Simulation summary

Within LAK on r2SCAN geometries, an In atom (with a share of the trapped electrons; neighbours O at 2.27, 2.41 and 2.46 Å; nearest metal Ga at 3.30 Å; 2.51 Å from the defect) at interstitial H (charge -1; as a hydroxyl; nearest metals Zn at 2.5 Å, In at 2.5 Å, In at 2.6 Å, Zn at 2.6 Å and In at 3.6 Å) in low-density a-InGaZnO₄ (ρ = 5.24 g/cm³) (remark: such values missed their lab check, which had only other elements; a learned potential made the glass; metals trap two of the electrons, and in HSE06 such forms are almost never as stable as charge +1; includes a lasting rearrangement of the glass; the sign means little, as η is near 1) is found to have a ¹¹⁵In quadrupolar coupling constant C_Q of 207 MHz and an electric field gradient asymmetry parameter of 0.93.